Computed values

compound; space group; case; functional; remark; result
CH3CH2CH2C adsorbed on Si-terminated t-WSi2(112); -; -; optB88-vdW//rev-vdW-DF2; the same calculation in rev-vdW-DF2 missed its lab check; formation energy w.r.t. CH4(g) + H2(g) 2.39 eV
atomic H adsorbed on Mo(110) precovered with 10.7 H per nm²; -; 1.12 nm² cell; RPBE//rev-vdW-DF2; the same calculation in rev-vdW-DF2 missed its lab check on clean surfaces; "formation energy relative to H2(g) -0.50 eV; adsorption energy difference from the bare surface (positive if weaker) 0.08 eV"
CH adsorbed on Ru(0001) precovered with 11.8 O per nm²; -; 1.02 nm² cell; r²SCAN+rVV10//rev-vdW-DF2; the same calculation in rev-vdW-DF2 missed its lab check on clean surfaces; "formation energy w.r.t. CH4(g) + H2(g) 1.21 eV; adsorption energy difference from the bare surface (positive if weaker) 0.76 eV"
hydrogen interstitial (H_i) in the vicinity of the Al2O3–4H-SiC(0001) interface; -; 4.9 Å into the amorphous Al2O3 from interface 1, the Si face, (0001), of 4H-SiC against Al2O3, bonded to 1 O at charge +1, bonded to 2 Al at charge -1, Fermi level at the VBM of 4H-SiC, against H2 molecules; HSE06; "one site in one model; its depth differs with its charge; not checked against measurements"; formation energy for a defect charge of -1 2.86 eV
Ni(CO)2 adsorbed on Si-terminated NiSi2(111); -; -; optB88-vdW//rev-vdW-DF2; the same calculation in rev-vdW-DF2 missed its lab check; energy of formation from Ni(s), CH4(g), H2O(g) and H2(g) 2.75 eV
cyclo[CH(SiI)CHCHCHCH] adsorbed on Ru/Si-terminated CsCl-type RuSi(110); -; -; RPBE//rev-vdW-DF2; the same calculation in rev-vdW-DF2 missed its lab check; E_f (vs. HI(g), SiH4(g), CH4(g), H2(g)) 5.44 eV
F_O in low-density a-InGaZnO4 (4.75 g/cm³); -; in place of O that was bonded to Ga at 1.84 and 2.02 Å, In at 2.25 Å and Zn at 2.35 Å, Fermi energy at the conduction band edge, with respect to ½F2 and ½O2; r²SCAN; "a learned potential made the glass; not checked against measurements; one site in one model"; energy of formation for charge state +1 -0.77 eV
substitutional nitrogen impurity (N_O) in amorphous In-Ga-Zn-O of composition In:Ga:Zn = 5:1:6; -; O site with original O–Zn bond lengths of 1.91, 1.93, 1.94 and 1.98 Å, E_F at the CBM, referenced to ½N2 and ½O2; r²SCAN; "a learned potential made the glass; not checked against measurements, and a related check on crystals missed; one site in one model"; energy of formation for charge state -1 4.41 eV
adsorbed CH2C on silicon-terminated MoSi2(10-11) (hexagonal polymorph); -; -; optB88-vdW//rev-vdW-DF2; the same calculation in rev-vdW-DF2 missed its lab check; formation energy w.r.t. CH4(g) + H2(g) 1.90 eV
CH3CH2C adspecies on the Si termination of TaSi2(10-12); -; -; r²SCAN+rVV10//rev-vdW-DF2; the same calculation in rev-vdW-DF2 missed its lab check; formation energy w.r.t. CH4(g) + H2(g) 2.08 eV
substitutional fluorine impurity (F_O) in amorphous In-Ga-Zn-O of composition In:Ga:Zn = 5:1:3; -; n-type limit (E_F at the CBM), chemical potentials set by ½F2 and ½O2, original first shell of the O site: Ga at 1.85 Å, Zn at 1.94 and 1.95 Å; DD-PBE0; "a learned potential made the glass; not checked against measurements; one site in one model"; "energy of formation for charge state +1 -0.22 eV; energy of formation for charge state -1 0.37 eV"
MoO(OH)Cl2/β-Mo2N(001) (mixed Mo/N termination); -; -; rev-vdW-DF2; this method missed its lab check; energy of formation from Mo(s), HCl(g), H2O(g) and H2(g) -5.81 eV
substitutional chlorine impurity (Cl_O) in amorphous In-Ga-Zn-O of composition In:Ga:Zn = 4:1:1; -; at an O site with original In–O bond lengths of 2.11, 2.11 and 2.11 Å, E_F at the CBM, referenced to ½Cl2 and ½O2; HISS; "a learned potential made the glass; not checked against measurements; one site in one model; may include the glass's own relaxation"; "energy of formation for charge state +1 2.43 eV; energy of formation for charge state -1 3.17 eV"
HCO on the (111) surface of iridium precovered with 13.6 fluorine atoms per nm²; -; supercell area of 1.03 nm²; rev-vdW-DF2; this method missed its lab check on clean surfaces; "formation energy w.r.t. CH4(g) + H2O(g) + H2(g) 0.74 eV; adsorption energy difference from the bare surface (positive if weaker) -0.40 eV"
RuF2 adspecies on the Al termination of RuAl(100); -; -; RPBE//rev-vdW-DF2; the same calculation in rev-vdW-DF2 missed its lab check; formation energy relative to Ru(s), HF(g) and H2(g) -1.22 eV
substitutional fluorine impurity (F_O) in amorphous In-Ga-Zn-O of composition In:Ga:Zn = 10:1:1; -; n-type limit (E_F at the CBM), chemical potentials set by ½F2 and ½O2, original first shell of the O site: Ga at 1.87 Å, In at 2.19 and 2.31 Å; HSE06 (relaxed in HSE06); "a learned potential made the glass; not checked against measurements; one site in one model; includes a lasting rearrangement of the glass"; energy of formation for charge state -1 1.44 eV
Hf(HI)N adsorbed on Hf/N-terminated HfN(100); -; -; RPBE//rev-vdW-DF2; "the same calculation in rev-vdW-DF2 missed its lab check; the program warned about an electronic state; some starts fell apart, so it may be short-lived"; energy of formation from Hf(s), HI(g), NH3(g) and H2(g) 0.45 eV
CoH(PF3)2 adspecies on the Si termination of CoSi2(111); -; -; rev-vdW-DF2; this method missed its lab check; energy of formation from Co(s), HF(g), PH3(g) and H2(g) -5.33 eV
CHNC adsorbed on the Ni(111) surface; -; -; rev-vdW-DF2; this method missed its lab check; formation energy w.r.t. CH4(g) + NH3(g) + H2(g) 3.82 eV
SiH adspecies on the Si termination of Mo5Si3(110); -; -; RPBE//rev-vdW-DF2; the same calculation in rev-vdW-DF2 missed its lab check; formation energy w.r.t. SiH4(g) + H2(g) -0.20 eV
atomic H adsorbed on Rh(111) precovered with 6.0 CO per nm²; -; 1.01 nm² cell; RPBE//rev-vdW-DF2; the same calculation in rev-vdW-DF2 missed its lab check on clean surfaces; "formation energy relative to H2(g) -0.35 eV; adsorption energy difference from the bare surface (positive if weaker) 0.02 eV"
an O vacancy near the interface of amorphous HfO2 on amorphous In3GaZn2O8; -; 1.7 Å into the amorphous In3GaZn2O8 from interface 1, at a site bonded to 1 Ga + 2 In + 1 Zn, Fermi level at the VBM of amorphous In3GaZn2O8, against O2 molecules; HSE06; "one site in one model; a nearby site is lower; a lower state of another sort isn't counted; a lower structure may be missing; not checked against measurements"; formation energy for a defect charge of +2 0.33 eV
self-trapped holes (a peroxide at charge +2) in amorphous In-Zn oxide (In:Zn = 1:5); -; mean over sites at the top of the valence band, Fermi level at the conduction band minimum, against the perfect film; DD-PBE0; "a learned potential made the glass; not checked against measurements, and a related check on crystals missed"; energy of formation for charge state +2 3.44 eV
nitrogen incorporated in place of oxygen in an amorphous In-Ga-O network (In-to-Ga ratio of 1 to 1); -; Fermi level at the conduction band edge, reference states ½N2 and ½O2, oxygen site with original nearest neighbors Ga (2.02 Å) and In (2.09, 2.17, 2.33 Å); DD-PBE0; "a learned potential made the glass; not checked against measurements, and a related check on crystals missed; a single hole may be bound too weakly; one site in one model"; energy of formation for charge state 0 4.82 eV
Mo(N(CH3)2)2(ads) on Mo3Si(110) (Si termination); -; -; rev-vdW-DF2; this method missed its lab check; energy of formation from Mo(s), CH4(g), NH3(g) and H2(g) 2.35 eV
SiI3 on Ni/Si-terminated NiSi(111); -; -; optB88-vdW//rev-vdW-DF2; the same calculation in rev-vdW-DF2 missed its lab check; formation energy w.r.t. HI(g) + SiH4(g) + H2(g) -3.80 eV
interstitial F in amorphous In-Zn oxide (In:Zn = 1:3); -; at a site where it rests at charge -1 as a fluoride ion, with F bonded to Zn at 2.05 Å, Zn at 2.05 Å, In at 2.19 Å, Fermi level at the conduction band minimum, against ½F2; HSE06 (relaxed in HSE06); "a learned potential made the glass; not checked against measurements; one site in one model"; energy of formation for charge state -1 -2.56 eV
SiC on Al/Ni-terminated NiAl(110); -; -; RPBE//rev-vdW-DF2; the same calculation in rev-vdW-DF2 missed its lab check; formation energy w.r.t. CH4(g) + SiH4(g) + H2(g) 2.68 eV
oxygen vacancy near the a-HfO2/a-InGa3Zn2O8 interface; -; 0.1 Å into the amorphous HfO2 from interface 2, at a site bonded to 2 Hf + 1 In + 1 Zn, Fermi level at the VBM of amorphous InGa3Zn2O8, against O2 molecules; HISS; "one site in one model; not converged with the cell's size; not checked against measurements"; formation energy for a defect charge of +1 0.93 eV
interstitial O in amorphous Ga2O3; -; at a site where it rests at charge 0 as a peroxide ion, with O bonded to Ga at 1.88 Å, Ga at 2.08 Å, and O bonded to Ga at 1.88 Å, Ga at 2.01 Å, Fermi level at the conduction band minimum, against ½O2; HSE06 (relaxed in HSE06); "a learned potential made the glass; not checked against measurements, and a related check on crystals missed; one site in one model"; "energy of formation for charge state 0 1.14 eV; energy of formation for charge state -2 -2.71 eV"
CHOH adsorbed on the Co(0001) surface; -; -; rev-vdW-DF2; "this method missed its lab check; some starts fell apart, so it may be short-lived"; formation energy w.r.t. CH4(g) + H2O(g) + H2(g) 1.47 eV
trigonal W2C; P-31m; neutral W vacancy (VW), rich conditions defined by equilibrium with the elemental solids or by vacancy formation energies falling to zero, other intermetallic or compound phases disregarded; RPBE on r²SCAN geometries; not checked against measurements; "formation energy under W-rich conditions 1.37 eV; formation energy under C-rich conditions 1.31 eV"